Calculated properties

Task: estimate the PBEsol result for Cu6V2S4TeSe3 in Cm, No. 8.
Answer: reciprocal of the direction-averaged inverse hole effective mass 0.521 m_0 and alloy formation enthalpy from the Cmm2 parent compounds Cu3VS2Te2 and Cu3VS2Se2 -0.031 meV per atom

Task: estimate the PBEsol result for Pb4SSeTe2 in C2/m (remark: doubtful).
Answer: reciprocal of the direction-averaged inverse hole effective mass 0.106 m_0

Q: What does LDA give for Ca2NbN3 in C2/c?
A: The reciprocal of the direction-averaged inverse hole effective mass is 0.542 m_0.

Q: What does SG4 give for Rb2K2CdP2 in R-3m?
A: The reciprocal of the direction-averaged inverse hole effective mass is 1.910 m_0.

Q: What does r2SCAN give for YTlGeBr6 in P312, No. 149?
A: The reciprocal of the direction-averaged inverse hole effective mass is 1.759 m_0.

Task: estimate the PBEsol result for NaSr4Ta3O12 in Im-3m (remark: doubtful).
Answer: reciprocal of the direction-averaged inverse hole effective mass 2.578 m_0

Q: What does PBEsol give for SbGaO3 in Cm, No. 8?
A: The reciprocal of the direction-averaged inverse hole effective mass is 1.389 m_0, the G_Hill is 41.63 GPa, the Hill Young's modulus EH is 106.7 GPa, the ν_VRH is 0.281, the longitudinal wave velocity of the polycrystalline aggregate is 4.711 km/s and the polycrystalline transverse sound velocity is 2.600 km/s.

Task: estimate the HLE16 result for CdHg2S3 (cadmium mercury sulfide) in Cc, No. 9.
Answer: reciprocal of the direction-averaged inverse hole effective mass 0.361 m_0

Q: What does PBEsol give for Ba2SnO4 (barium tin oxide) in Ama2, No. 40?
A: The reciprocal of the direction-averaged inverse hole effective mass is 0.902 m_0.

Q: What does HSE06 give for Na2LiNb3Rh3In3 in Imm2 (remark: doubtful)?
A: The reciprocal of the direction-averaged inverse hole effective mass is 0.375 m_0.

Task: estimate the rSCAN result for a free-standing 2D crystal of SnZnSSe in R3m, No. 160 (layer number N = 1).
Answer: reciprocal of the direction-averaged inverse hole effective mass 2.055 m_0

Q: What does r2SCAN give for TiSnPtSe6 (titanium tin platinum selenide) in P312, No. 149?
A: The reciprocal of the direction-averaged inverse hole effective mass is 0.600 m_0.

Task: estimate the r²SCAN+D3(BJ) result for NbOBr2 in P-1, No. 2 (remark: doubtful).
Answer: reciprocal of the direction-averaged inverse hole effective mass 6.224 m_0

Q: What does sX-LDA give for Bi2Sb2STe5 in P2/m, No. 10 (remark: doubtful: the gap is so narrow that the bands may be inverted)?
A: The reciprocal of the direction-averaged inverse hole effective mass is 0.117 m_0.

Q: What does r2SCAN give for KCrSeTe in R3m, No. 160 (remark: doubtful)?
A: The reciprocal of the direction-averaged inverse hole effective mass is 0.446 m_0.

Task: estimate the sX-LDA result for CdZnSiGeAs4 in I-4, No. 82.
Answer: reciprocal of the direction-averaged inverse hole effective mass 0.173 m_0

Task: estimate the LDA+SOC result for a sheet of YSiTe3 in P-31m (2 layers).
Answer: reciprocal of the direction-averaged inverse hole effective mass 0.207 m_0

Q: What does LDA give for a free-standing 2D crystal of 1T-HfSe2 in P-3m1, No. 164 (2-layer stack)?
A: The reciprocal of the direction-averaged inverse hole effective mass is 0.158 m_0.

Q: What does r2SCAN give for Rb2CaZn2Se4 (rubidium calcium zinc selenide) in C2/m, No. 12 (remark: doubtful)?
A: The reciprocal of the direction-averaged inverse hole effective mass is 0.845 m_0.

Task: estimate the r²SCAN+D4 result for RbKAg2Te2 in P-3m1.
Answer: reciprocal of the direction-averaged inverse hole effective mass 0.180 m_0

Task: estimate the r2SCAN result for NaSr3PbB3N6 in R-3m.
Answer: reciprocal of the direction-averaged inverse hole effective mass 0.756 m_0, G_Hill 42.79 GPa, Hill Young's modulus EH 108.9 GPa, ν_VRH 0.272, longitudinal wave velocity of the polycrystalline aggregate 5.388 km/s and polycrystalline transverse sound velocity 3.013 km/s

Task: estimate the PBEsol result for Al3GaGe2O10 in Pnn2.
Answer: reciprocal of the direction-averaged inverse hole effective mass 2.927 m_0, median optical excitation energy 10.87 eV and alloy formation enthalpy from the Pnnm parent compounds Ga2GeO5 and Al2GeO5 1.533 meV per atom

Q: What does LDA give for ScPS4 in P-1, No. 2?
A: The reciprocal of the direction-averaged inverse hole effective mass is 1.344 m_0.

Q: What does N12 give for SnZnHg2S4 (tin zinc mercury sulfide) in P-42m, No. 111?
A: The reciprocal of the direction-averaged inverse hole effective mass is 0.732 m_0.

Task: estimate the PBEsol result for BeCd3Te2Se2 in Cmm2 (remark: doubtful).
Answer: reciprocal of the direction-averaged inverse hole effective mass 0.549 m_0

Q: What does LDA give for Ca3SiN3 in R-3, No. 148?
A: The reciprocal of the direction-averaged inverse hole effective mass is 0.981 m_0.

Task: estimate the MS-PBEl result for Fe4Sb4Se3S in P1 (remark: doubtful).
Answer: reciprocal of the direction-averaged inverse hole effective mass 0.965 m_0

Q: What does TM give for RbAgI2 (rubidium silver iodide) in I-4m2, No. 119?
A: The reciprocal of the direction-averaged inverse hole effective mass is 0.735 m_0.

Q: What does PBEsol give for Sn2SiGeN4 in Cm, No. 8?
A: The reciprocal of the direction-averaged inverse hole effective mass is 0.619 m_0, the G_Hill is 86.97 GPa, the Hill Young's modulus EH is 211.4 GPa, the maximum zone-centre phonon frequency ω_max of the modelled cell is 859.5 1/cm, the alloy formation enthalpy from the Ima2 parent compounds SnGeN2 and SnSiN2 is 1.852 meV per atom and the ν_VRH is 0.216.

Task: estimate the r2SCAN result for CaAl2O4 (calcium aluminum oxide) in P21/m, No. 11 (remark: doubtful).
Answer: reciprocal of the direction-averaged inverse hole effective mass 1.153 m_0

Task: estimate the LDA result for Sn4GeS4Se6 in Cm, No. 8.
Answer: reciprocal of the direction-averaged inverse hole effective mass 0.489 m_0

Q: What does r2SCAN give for Tl2HgSe2 in Pbam?
A: The reciprocal of the direction-averaged inverse hole effective mass is 1.512 m_0, the G_Hill is 4.52 GPa, the Hill Young's modulus EH is 12.39 GPa, the ν_VRH is 0.372, the longitudinal wave velocity of the polycrystalline aggregate is 1.655 km/s and the polycrystalline transverse sound velocity is 0.747 km/s.